DFT results

Cd migration by the vacancy mechanism in MoC in P-6m2 (on Mo's site, paired with a vacancy of Mo, rich limits set by the pure elements or spontaneous vacancies, ignoring other compounds) was studied in r²SCAN (remark: this method missed its lab check; diffusion in real samples may be far faster), where its Ea for diffusion, equilibrium cv, Mo-rich equals 8.74 eV and its Ea for diffusion, equilibrium cv, C-rich equals 8.31 eV. Within LAK on r2SCAN geometries, a Zn atom (bonded to 4 O; to 5 O without the defect; 2.42 Å from the defect) at an O vacancy (charge +2; the missing O was bonded to 2 Ga and 2 Zn; nearest metals Ga at 2.0 Å, Zn at 2.4 Å, Ga at 2.8 Å, Zn at 2.9 Å and Zn at 3.3 Å) in amorphous In-Ga-Zn oxide (In:Ga:Zn = 1:4:1) (remark: such values missed their lab check; a learned potential made the glass) is found to have a QCC C_Q for Zn-67 of -17.5 MHz.